Calculated properties

crystal & system & theory & remark & result \\
\hline
SiH$_{2}$CH$_{3}$ adsorbate on Si-terminated Mo$_{3}$Si(110) bearing 11.1 C atoms nm⁻² & supercell area of 1.35 nm² & rev-vdW-DF2 & this method missed its lab check on clean surfaces; the surface itself rearranges; the layer rearranges into a lower form than its reference; may include a further rebuilding of the surface & formation energy (against CH4(g), SiH4(g) and H2(g)) -0.46 eV; change in adsorption energy from the clean surface (positive if weaker) 0.61 eV \\
SiH3SiHSiH3 adsorbed on Si-terminated tetragonal MoSi2(112) precovered with 3.6 (Cp) per nm² & supercell area of 1.65 nm² & r²SCAN+rVV10//rev-vdW-DF2 & the same calculation in rev-vdW-DF2 missed its lab check on clean surfaces; the layer rearranges into a higher form than its reference, and a lower one may exist; the search may have missed a lower arrangement of the layer & formation energy (against SiH4(g) and H2(g)) 0.30 eV \\
Rh(cyclo[CH$_{2}$CHCHCHCHCH])(EtCp) on the Rh(100) surface & - & r²SCAN+rVV10//rev-vdW-DF2 & the same calculation in rev-vdW-DF2 missed its lab check; an adsorbate's ring lies on the surface, and has nearly left its metal; some starts fell apart, so it may be short-lived & formation energy (against Rh(s), CH4(g) and H2(g)) 9.80 eV \\
OH on Mo(110) with 4.5 preadsorbed N(CH$_{3}$)$_{2}$ per nm² & supercell area of 1.12 nm² & optB88-vdW//rev-vdW-DF2 & the same calculation in rev-vdW-DF2 missed its lab check on clean surfaces & formation energy (against H2O(g) and H2(g)) -1.09 eV; change in adsorption energy from the clean surface (positive if weaker) 0.38 eV \\
interstitially incorporated F close to where the SiO$_{2}$ film meets the Si(001) substrate in model 2 & interface 1, 1.3 Å on the Si side, 2 Si coordination for charge +1, 1 Si coordination for charge -1, E$_{F}$ = E$_{V}$ of Si, μ referenced to F$_{2}$ molecules & hybrid DFT (HSE06) & one site in one model; not checked against measurements & formation energy (charge +1) -3.90 eV \\
cyclic adsorbate cyclo[C(CH$_{3}$)CH$_{2}$CH$_{2}$CHCH] on an Ir(100) slab & - & optB88-vdW//rev-vdW-DF2 & the same calculation in rev-vdW-DF2 missed its lab check & formation energy (against CH4(g) and H2(g)) 3.69 eV \\
O vacancy close to the Ge(001)/HfO$_{2}$ interface & 1.1 Å into the amorphous HfO2 from interface 2, the lower (001) face of Ge against HfO2, at a site bonded to 1 Ge + 1 Hf, Fermi level at the VBM of Ge, against O2 molecules & hybrid DFT (HSE06) & one site in one model; includes a wider rearrangement of the stack; a nearby site is lower; a lower state of another sort isn't counted; not converged with the cell's size; not checked against measurements & formation energy (charge 0) 2.93 eV \\
interstitial O near the HfSiO$_{4}$/Si(001) interface & 7.1 Å into the amorphous HfSiO4 from interface 2, the lower (001) face of Si against HfSiO4, bonded to 1 Hf + 1 O at charge 0, bonded to 1 Hf + 1 Si at charge -2, Fermi level at the VBM of Si, against O2 molecules & hybrid DFT (HSE06) & one site in one model; not checked against measurements & formation energy (charge 0) 1.52 eV; formation energy (charge -2) -1.39 eV \\
CHCC/D0_23-ZrAl$_{3}$(110) (Al-terminated) & - & optB88-vdW//rev-vdW-DF2 & the same calculation in rev-vdW-DF2 missed its lab check & formation energy (against CH4(g) and H2(g)) 4.12 eV \\
CH$_{2}$OH on Ru(0001) precovered with C8H12 (1,5-cyclooctadiene) at 1.3 per nm² & 1.59 nm² cell, cod: 1,5-cyclooctadiene & r²SCAN+rVV10//rev-vdW-DF2 & the same calculation in rev-vdW-DF2 missed its lab check on clean surfaces & formation energy (against CH4(g), H2O(g) and H2(g)) 0.89 eV \\
CH$_{3}$CH$_{2}$CHC* on Al/Cu-terminated θ-CuAl$_{2}$(101) & - & r²SCAN+rVV10//rev-vdW-DF2 & the same calculation in rev-vdW-DF2 missed its lab check & formation energy (against CH4(g) and H2(g)) 4.21 eV \\
interstitial oxygen near the interfaces of a Hf$_{0.5}$Zr$_{0.5}$O$_{2}$/SiO$_{2}$ bilayer dielectric on Si(001) & 1.7 Å into the amorphous Hf0.5Zr0.5O2 from interface 2, the first interface of SiO2 with Hf0.5Zr0.5O2, bonded to 1 Si + 1 Zr at charge -2, Fermi level at the VBM of Si, against O2 molecules & hybrid DFT (HSE06) & one site in one model; the defect moves or rebonds away from this site; not checked against measurements & formation energy (charge -2) -1.97 eV \\
interface-adjacent H interstitial in the Al$_{2}$O$_{3}$/In$_{0.5}$Ga$_{0.5}$As(110) heterostructure & 0.3 Å into the amorphous Al2O3 from interface 2, the lower (110) face of In0.5Ga0.5As against Al2O3, bonded to 1 As at charge +1, bonded to 1 Al + 1 Ga at charge -1, Fermi level at the VBM of In0.5Ga0.5As, against H2 molecules & DFT (r2SCAN) & one site in one model; includes a wider rearrangement of the stack; not checked against measurements & formation energy (charge -1) 0.64 eV \\
As on In's site near the interface of HfO2 on In-terminated InAs(001) & 3.5 Å into the InAs from interface 2, the lower cation-terminated (001) face of InAs against HfO2, at a site bonded to 4 As, Fermi level at the VBM of InAs, against grey As and tetragonal In & DFT (r2SCAN) & one site in one model; not checked against measurements & formation energy (charge +2) 1.54 eV; formation energy (charge +1) 1.84 eV; formation energy (charge 0) 2.12 eV \\
a Si vacancy near the interface of HfO2/SiO2 on Si0.75Ge0.25(001) strained to Si & 7.3 Å into the Si0.75Ge0.25 from interface 4, the lower (001) face of Si0.75Ge0.25 against SiO2, at a site bonded to 1 Ge + 3 Si, Fermi level at the VBM of Si0.75Ge0.25, against Si & DFT (r2SCAN) & one site in one model; a nearby site is lower; a lower state of another sort isn't counted; includes a wider rearrangement of the stack; not converged with the cell's size; not checked against measurements & formation energy (charge -2) 3.89 eV \\
CH$_{3}$CNCH$_{3}$(ads) on the mixed Ni–Si termination of NiSi(010) (unit cell edges b < a < c) & - & optB88-vdW//rev-vdW-DF2 & the same calculation in rev-vdW-DF2 missed its lab check & formation energy (against CH4(g), NH3(g) and H2(g)) 1.61 eV \\